| formula | space group | case | method | remark | result |
|---|---|---|---|---|---|
| amorphous In-Ga-Zn oxide (In:Ga:Zn = 1:1:4) | - | O atom (neighbours Ga at 1.83 Å (which has 4 O), Zn at 1.92 Å (4 O), In at 2.09 Å (6 O)), defect-free, quenched sample 6, 1 eV broadening, energy scale calibrated to ZnO's measured peak | LAK with a full core hole on r2SCAN geometries | such values missed their lab check; a learned potential made the glass | O K-edge onset energy (σ = 0.25 Mb) 532.20 eV; center of gravity of the O K-edge absorption from 528 to 548 eV 538.29 eV; 1st peak energy in O K-XANES (of 2 peaks) 534.0 eV; O K-edge XAS peak position (peak 2 of 2) 540.0 eV |
| gaseous TaMeCl4 | - | name: tetrachloro(methyl)tantalum | G0W0@ωB97X-D3(BJ)//ωB97X-D3(BJ) | not checked against measurements | IE of occupied level 13, numbered from the top with degenerate levels merged 22.6 eV; IE of occupied level 14, numbered from the top with degenerate levels merged 24.7 eV; IE of occupied level 15, numbered from the top with degenerate levels merged 25.0 eV; IE of occupied level 16, numbered from the top with degenerate levels merged 25.5 eV |
| the reaction Ni(CH3NC(CH3)NCH2)* → Ni* + CH3NC(CH3)NCH2* on Al-terminated NiAl(100) | - | - | harmonic transition-state theory on rev-vdW-DF2 | this method missed its lab check on barriers; the saddle has no imaginary mode on a rigid slab; an earlier saddle may be higher | lg(k_fwd/s⁻¹) at 200 °C 4.5; lg(k_fwd/s⁻¹) at 300 °C 5.9; lg(k_fwd/s⁻¹) at 400 °C 6.9; log10 kb (s⁻¹ per site, unit coverages) at 300 °C 3.5 |
| Al on Si's site near the interface of SiO2 on the polar faces of 4H-SiC | - | 1.4 Å into the 4H-SiC from interface 2, the C face, (000-1), of 4H-SiC against SiO2, at a site bonded to 4 C | DFT-r2SCAN | one site in one model; one charge is only metastable; includes a wider rearrangement of the stack; the same calculation in HSE06 missed its lab check | (+1/0) charge transition level above the VBM of 4H-SiC -1.30 eV |
| amorphous Ga-Zn oxide (Ga:Zn = 1:2) | - | O atom (bonded to 4 Zn at 1.92 to 1.99 Å), defect-free, quenched sample 7 | LAK on r2SCAN geometries | such values missed their lab check; a learned potential made the glass | C_Q(¹⁷O) 1.63 MHz |
| 4H-carborundum | - | O-O pair (OC–OC), 4H polytype, charge -1, C1 symmetry, local vibrational mode: the only one found about its light atoms, in a phonon gap | PBEsol at r2SCAN's lattice | its lab check passed, but had no case like this | harmonic vibrational frequency 678 cm-1 |
| rearranged form of fluorinated α-Al2O3(1-102), with terminal F and bridging F, after replacing 3.3 O per nm² by 2 F each | - | A = 1.22 nm² per surface cell | r2SCAN+rVV10 | a rebuilt layer, which a real surface needn't reach; from a provisional projection | ICOHP before modification, averaged over the intact back bonds to the F and O neighbors of surface Al that goes on to bind 1 added F -5.46 eV; post-modification mean ICOHP of intact back-bonds to F and O at surface Al sites with 1 added F -5.10 eV |
| α-cristobalite SiO2(101) with 4.9 single silanols per nm² | - | band of the O-H stretch of weakly hydrogen-bonded OH bonded to Si (one mode per cell) at the reacting site before the step Al-O-H* + Hf(NMe2)4 → Al-O-Hf(NMe2)3* + HNMe2 (earlier: AlMe3 monomer binds at O-H and loses Me as CH4, then H2O replaces the grafted group's Me with OH, releasing CH4 (twice)), 1.6 nm² cell | r2SCAN+rVV10 | - | ⟨d⟩ of the stretching bonds 0.964 Å; Cartesian spring constant between the bonded atoms along the internuclear axis 48.9 eV/Å²; HB length (H...O) 2.52 Å |
| clean In0.5Ga0.5As(110) slab | - | etch step (*As)2(*AsBr)GaBr → the surface without it + GaBr(g) (GaBr leaving; once the site has reacted with 1 Br2), A = 1.46 nm² per surface cell | RPBE//r2SCAN+rVV10 | not checked against measurements; the alloy is an ordered stand-in | overall reaction energy to the desorbed products 1.62 eV |
| wurtzite Al0.67Sc0.33N(0001) capacitor with short-circuited Mo(110) electrodes | - | 8 cation planes thick, ordered alloy with zigzag chains of the rarer cation, bcc Mo strained to fit the film, abrupt single-domain model, with 1/3 N removed and 1/3 O added for each outermost cation at its top interface, at the top electrode | r2SCAN+rVV10 | this method missed its lab check; includes any change in the interface's bonding | switching-induced shift of the electron injection barrier (P away from minus toward the electrode) 0.20 eV; effective screening length 0.008 Å |
| CH2OH adsorbed on Ru(10-15) precovered with 1.2 dmpd per nm² | - | 1.69 nm² cell, dmpd: 2,4-dimethylpentadienyl | r2SCAN+rVV10//rev-vdW-DF2 | the same calculation in rev-vdW-DF2 missed its lab check on clean surfaces | formation energy E_f with respect to gaseous CH4, H2O and H2 0.56 eV |
| trinickel silicide | Pm-3m, #221 | vacancy-mediated migration of Ru, substituting for Ni, as a complex with a vacant Ni site | DFT-r2SCAN | - | net atomic charge of Ru from Bader analysis, lowest-energy state -0.56 e; Ru magnetic moment in the lowest-energy configuration 0.11 μ_B; ground-state relaxation volume 1.6 Å³; d_min(Ru-Si) in the lowest-energy configuration 2.46 Å; d_min(Ru-Ni) in the lowest-energy configuration 2.51 Å |
| reaction Rh(MeCp)(chd)* + O* → Rh(cyclo[C(CH2)CHCHCHCH])(chd)* + OH* on Rh(100) | - | chd: 1,3-cyclohexadiene | harmonic transition-state theory on rev-vdW-DF2 | this method missed its lab check on barriers; an adsorbed state has a lower form, perhaps behind a barrier | log10 of the forward rate constant in s⁻¹ at 200 °C, per site at unit coverages 5.4; log10 of the forward rate constant in s⁻¹ at 300 °C, per site at unit coverages 6.5; log10 of the forward rate constant in s⁻¹ at 400 °C, per site at unit coverages 7.3 |
| InSb (F-43m) with Sn on 6.25% of the In sites (9.0×10²⁰ cm⁻³) | - | periodic array of neutral dopants, at the undoped r2SCAN+rVV10 lattice, no spin-orbit coupling | LAK on r2SCAN geometries | not checked against measurements; the sampled k-points may miss some valleys | penetration of the Fermi level into the conduction band of the impurity-free host with as many electrons in a uniform positive background 0.996 eV |
| clean (111)B surface of InAs with 2×2 reconstruction | - | reaction Sb(CH3)3(g) → Sb(CH3)2* + CH3* (dissociative adsorption) at two atoms of one trimer (bare As and bare As), lateral cell area of 1.92 nm² | r2SCAN+rVV10 | - | ZPE correction to the activation barrier, relative to the adsorbed state -0.14 eV; ZPE correction to the transition state energy, referenced to the separated reactants -0.12 eV; zero-point correction to E_ads before reaction 0.03 eV |
| slab model of the monoclinic ZrO2 (111) surface (P21/c, free-standing, 6 cation layers) | - | bare slab, 2 Y_Zr + 1 V_O per 49 Å² cell, Y in the 2nd cation layer | one-shot HSE06 on r2SCAN+rVV10 orbitals and geometries | not checked against measurements; the k-mesh can miss a band edge | ionization energy of the surface near the dopants 7.12 eV; energy from the valence band maximum to the vacuum level at the far face 7.86 eV; electron affinity of the surface near the dopants 2.20 eV; electron affinity of the far surface 2.94 eV; calculated E_gap (counting any surface states) 4.9 eV |